Calculated properties

A C atom (bonded to 2 H and 2 C) of intact adsorbed EtCOOH on bare (101) surface of anatase TiO$_2$ (coverage = 0.86/nm2) was studied in PBEsol ΔSCF on r²SCAN+rVV10 geometries, where its BE(C 1s) relative to E$_{vac}$ of the surface prior to adsorption (single-line experimental calibration) equals 291.07 eV. Within r²SCAN+rVV10, one H2O molecule in amorphous Si$_{40}$O$_{70}$ (SiOₓ, x = 1.75) (at one cell's bottleneck, in a ring of 10 Si and 9 O atoms, centred 2.03 Å from the nearest atom of the undisturbed glass, closest contact H to O 1.68 Å, at the transition state) (remark: the glass is a bond-switching model) is found to have an ω$_{harm}$ of the guest (highest mode, fixed host) of 3870 cm-1, a 2nd highest harmonic frequency from the guest-only partial Hessian of 3700 cm-1, a harmonic vibrational frequency of the guest's 3rd highest mode with the glass atoms frozen of 1570 cm-1, a guest harm. vib. freq. (4th highest, glass fixed) of 600 cm-1, a guest harm. vib. freq. (5th highest, glass fixed) of 430 cm-1 and a guest harm. vib. freq. (6th highest, glass fixed) of 350 cm-1. Within LAK on r²SCAN geometries, an O atom (bonded to 4 In; 3.41 Å from the defect) at interstitial H (charge +1; as a hydroxyl; nearest metals Zn at 2.4 Å, In at 2.8 Å, In at 2.8 Å, In at 2.9 Å and In at 3.2 Å) in amorphous In-Zn oxide (In:Zn = 2:1) (remark: such values missed their lab check; a learned potential made the glass) is found to have an electric quadrupole coupling constant C_Q of the O-17 nucleus of 1.55 MHz. Within DD-r²SCAN, the Ga-vacancy pair (Ga$_{Zn}$–V$_{In}$) in InGaZnO$_4$ [P2/m, No. 10] (cations ordered, In site, first shell of 6 O with mean distance 2.19 Å, m$_{tot}$ = 1 μB at q = -1 and 0 μB at q = -2) is found to have a mass-weighted structural difference ΔQ = (Σ m$_i$ ΔR_i²)^½ between charge states -1 and -2 of 3.05 amu^½ Å and a largest shift in atomic position between the relaxed -1 and -2 charge states of 0.20 Å. The band of the O-H stretch of weakly hydrogen-bonded OH bonded to Hf and Si (one mode per cell) at the reacting site after the step O-HfBr3* + NH3 → O-HfBr2(NH2)* + HBr (earlier: HfBr4 binds at O-H and loses Br as HBr) on α-cristobalite SiO$_2$(101) surface with 4.9 single silanol groups per nm² (computational cell 1.6 nm² in area) was studied in rev-vdW-DF2 (remark: not checked against measurements; the product may have lower forms), where its IR intensity per cell with the field normal to the surface equals 14 km/mol. Within rev-vdW-DF2//r²SCAN+rVV10, the reaction W(CO)6 → W(CO)5* + CO* (dissociative adsorption) on Al(111) surface, no adsorbates or surface termination groups (slab model with a 1.10 nm² lateral cell) (remark: not checked against measurements) is found to have an E$_{ads}$ of the unreacted molecule (negative = bound) of -0.33 eV, an energy of the product relative to the separated reactants of -0.17 eV and an E(product, best site found) − E(separated reactants) of -0.60 eV. A surface Al atom (bonded to F and 3 O, and to O of the adsorbate; 1.5 Å below the adsorbate-free surface's top heavy atom) beside intact adsorbed AlMe2(OiPr) on amorphous Al$_2$O$_3$ with 7.2 F atoms/nm² (coverage = 0.90/nm2) was studied in r²SCAN+rVV10 (remark: one small patch, and a learned potential made the glass; the surface is metastable, as it has a lower form; a bond of the surface opens), where its aluminum–fluorine bond length equals 1.82 Å, its shortest Al–O bond length equals 1.85 Å, its longest Al–O bond equals 1.97 Å and its d(Al–O_ads) equals 1.82 Å. a lone Cr ad-atom on Nb(110) was studied in RPBE (remark: the same calculation in r2SCAN+rVV10 missed its lab check on metal adatoms), where its energy of adsorption from the free atom (negative for stable adsorption) equals -2.516 eV. Within RPBE on r²SCAN+rVV10 geometries, a shorted capacitor of wurtzite Al0.67Sc0.33N (0001) between Ru(0001) electrodes (8 cation planes thick, ordered alloy with zigzag chains of the rarer cation, hcp Ru strained to fit the film, abrupt single-domain model, with 2/3 N added for each outermost cation at its top interface, polarized away from the top interface) (remark: the same calculation in HSE06 missed its lab check) is found to have an E$_C$ − E$_F$ at the interface that the polarisation points away from of 2.16 eV, a Φ$_n$ (P pointing toward the interface) of 1.42 eV, a hole injection barrier at the electrode from which the polarization points away of 0.63 eV and a hole Schottky barrier height with polarization pointing toward the interface of 1.36 eV. Within DFT (r2SCAN), a Ga atom (bonded to 4 O; to 5 O without the defect; 2.95 Å from the defect) at an O vacancy holding one H (charge -1; as H on metal; the missing O was bonded to 1 In and 2 Ga; nearest metals Ga at 1.7 Å, In at 2.0 Å, Ga at 3.0 Å, Ga at 3.5 Å and Ga at 3.5 Å) in non-crystalline In-Ga oxide of metal composition In:Ga = 1:1 (remark: such values missed their lab check; a learned potential made the glass; it may ionize in a larger cell; metals trap two of the electrons, and in HSE06 such forms are almost never as stable as charge +1; includes a lasting rearrangement of the glass) is found to have a quadrupole interaction constant C_Q of the ⁷¹Ga nucleus of -10.1 MHz and a η (EFG) of 0.50. The Sn-W pair (Sn$_{Hf}$–W$_{Hf}$) in monoclinic HfO$_2$ (charge 0, spin 1, about C1 symmetry, nucleus: Sn with 7 O at 2.03 to 2.35 Å, part of the defect, 3.41 Å from the atom with the most spin) was studied in PBEsol on HSE06 geometries, where its spin density integrated over the atom's Voronoi cell equals 0.028 electrons. the reaction CH3CH(CH3)OH* → CH3CH(CH2)OH* + H* on Mo(110) precovered with 1.7 PhEt per nm² (1.75 nm² cell, PhEt: ethylbenzene) was studied in harmonic transition-state theory on r²SCAN+rVV10//rev-vdW-DF2 (remark: the same calculation in rev-vdW-DF2 missed its lab check on clean surfaces' barriers; the search may have missed a lower arrangement of the layer; may be too fast, as any rise to the separated fragments isn't counted), where its log10 of the forward rate coefficient in s⁻¹ at 200 °C equals 5.9, its log10 of the forward rate coefficient in s⁻¹ at 300 °C equals 7.1 and its log10 of the forward rate coefficient in s⁻¹ at 400 °C equals 8.0. an O vacancy with added NH near the interface of Al2O3 on GaN(0001) (amorphous Al$_2$O$_3$ on GaN(0001) (Ga face), interface no. 1, 0.8 Å from the interface into the Al$_2$O$_3$) was studied in HISS (remark: one site in one model; the glass itself may hold the carrier; the same calculation in HSE06 missed its lab check), where its ε(+1/0) − E$_{VBM}$, GaN equals 0.07 eV. Substitutional Sn on the Se site in ordered Mg$_{0.5}$Zn$_{0.5}$Se [P$\bar{4}$m2, No. 115] (atomically ordered alloy) was studied in hybrid DFT (HSE06), where its zero-phonon transition energy for electron capture by the q = +1 defect equals 1.62 eV, its relaxation energy E$_{rel}$ (electron capture, initial charge +1) equals 0.61 eV, its average phonon energy ⟨ħω⟩ for electron trapping at a defect of charge +1 equals 22 meV, its S (Huang–Rhys, lower bound) for e⁻ capture at q = +1 equals 27.7, its classical nonradiative multiphonon (NMP) barrier for electron capture in charge state +1 equals 0.42 eV and its photoluminescence peak energy for radiative recombination of a conduction-band electron with the defect in charge state +1 equals 1.01 eV. W_Si at the (114)[1$\bar{1}$0] symmetric tilt grain boundary in C11b MoSi$_2$ (solute at the Si site with the most free volume, 1 atom per 0.81 nm²) was studied in DFT (r2SCAN) (remark: not checked against measurements; the solute relaxes over 1 Å off that site), where its solute binding energy relative to a substitutional site in bulk MoSi$_2$, negative if bound equals -2.40 eV. Within rev-vdW-DF2, an ordered monolayer of the alcohol C12H26O (R-OH → RO* + H*, R = dodecyl, H* on a surface anion) on clean MgO(100) (molecules packed at 3.25 per nm², 2 to a cell) (remark: this kind of calculation missed its lab check; protons moved, so the layer isn't quite the equation's product) is found to have a ML thickness (top atom of uncoated substrate to top atom of film, leaving out H) of 10.7 Å.